We ran MACE-MPA-0 (machine-learned potential) on CaNb2O6 (C2/m) (-1% biaxial strain in the (001) plane) and found that its energy difference ΔE with respect to the unstrained lattice is 1.782 meV/atom and its average in-plane stress (tensile positive) is -1.988 GPa.
We ran MACE-MPA-0 (machine-learned potential) on La<sub>6</sub>Al<sub>2</sub>O (Fm-3m) (-0.75% uniaxial strain parallel to [110]) and found that its atomic volume is 28.2 Å^3/atom.
When Au<sub>2</sub>ZnSnSeTe<sub>3</sub> (Cm) is calculated with PBEsol, the atomic volume is 29.5 Å^3/atom.
When HfZrMoCo (P4mm) is calculated with LDA, the density of states within about 0.2 eV of the Fermi energy is 0.993 states/eV per atom, the mean Fermi velocity ⟨v<sub>F</sub>⟩ is 2.926 10⁵ m/s and the maximum spin magnetic moment on a single atom is 0.000 Bohr magnetons.
We ran MS0 on cuprite (dicopper oxide) (+3% uniaxial strain parallel to [110]) and found that its theoretical minimum vertical band gap is 0.704 eV. When unstrained Cu2O (cubic, Pn-3m) is measured, the band gap is 2.17 eV (298 K).
When YAlOSe<sub>2</sub> (P4/nmm) is calculated with MACE-MPA-0 (machine-learned potential), the formation energy per atom is -1.95 eV per atom.
We ran r2SCAN on merenskyite (palladium ditelluride) and found that its lattice parameter a is 4.068 angstrom, its length of lattice vector c is 5.257 angstrom, its mass per unit volume is 7.969 g cm⁻³, its nearest-neighbor distance averaged over all atoms is 2.719 angstrom, its shortest Te–X distance (X in the first shell) is 2.719 angstrom and its maximum first-shell Te–neighbour separation r<sub>max</sub> is 2.719 angstrom. In the lab, PdTe2 (P-3m1) shows a = 4.037, c = 5.132 Å (merenskyite) and a density of 8.29 g/cm³ (CdI2 type, polycrystal).
We ran PBEsol on In<sub>5</sub>Ga<sub>2</sub>Sb<sub>3</sub>As<sub>4</sub> (R3m) (-1.2% uniaxial strain parallel to [0001]) and found that its atomic volume is 29.1 Å^3/atom.